With DFT-PBEsol, we obtain for Al₄SnSiS₂ (space group I4̄) (remark: without LO-TO splitting) a highest Γ-point phonon frequency of 421 cm^-1. Calculations on Ag₂InAlSe₄ (space group I4̄) with DFT-HSE06 yield a mean atomic volume of 26.5 Å^3/atom. With mBJ, we obtain for HfZr₂O₆ (space group P3̄1m) (remark: doubtful) a CBM effective mass of 1.55 m_e. Calculations on Hg4SSe3 (space group R-3m) with DFT-HSE06 (remark: doubtful) yield a DOS near EF (about ±0.2 eV) of 0.375 states/eV per atom.